Mg6ZnFe17O31N (space group P1) / r2SCAN meta-GGA / largest atomic moment 3.92 μB / magnetisation 1.08 T / lead of parallel spins over the best other order -188 meV per magnetic atom